1. amorphous In-Ga-Zn-O (In:Ga:Zn = 1:4:1), O atom (bonded to 2 In and 1 Ga; 2.61 Å from the defect) at an O vacancy holding two H (charge +2; as one H on metal and a hydroxyl; the missing O was bonded to 3 Ga; nearest metals Ga at 1.5 Å, Zn at 2.9 Å, Ga at 3.0 Å, Ga at 3.0 Å and Ga at 3.0 Å): HSE06 on r2SCAN geometries (remark: such values missed their lab check; a learned potential made the glass; includes a lasting rearrangement of the glass) NQCC C_Q for ¹⁷O 5.72 MHz
2. reduced-density amorphous InGaZnO4 (ρ = 5.53 g cm⁻³), O atom (bonded to 2 In and 2 Zn; 3.28 Å from the defect) at an O vacancy with one H 3.2 Å away (charge -1; as H on metal; the missing O was bonded to 3 In and 1 Ga; the metals nearest to the vacant site are Zn at 1.4 Å, In at 1.8 Å, In at 2.3 Å, Ga at 3.0 Å and Ga at 3.5 Å): r2SCAN meta-GGA (remark: such values missed their lab check; a learned potential made the glass; metals trap two of the electrons, and in HSE06 such forms are almost never as stable as charge +1; includes a lasting rearrangement of the glass) NQCC C_Q for ¹⁷O 2.73 MHz, quadrupole asymmetry parameter η 0.88